DFT results

compound	space group	system	method	result
Ta3V2C5	C2/m	(100) surface, 17.7 Å film	DFT (r2SCAN)	surface energy 3.33 J/m2
TiNb5	C2/m	Hf substituting for Ti, 1 in 4	DFT (PBEsol)	substitution energy 0.16 eV
Ba3ScPb2O9	P-3m1	neutral Ba vacancy (site 2 of 2), 30-atom cell, from the pure elements	SevenNet-0 (machine-learned potential)	defect formation energy 9.10 eV
GaAl3P2As2	P-4m2	neutral Al-on-Ga antisite (Al(Ga)), calculated in a cell of 32 atoms	DD-RSH-CAM	calculated widest gap near the Fermi level 2.196 eV; calculated gap between filled and empty levels 2.196 eV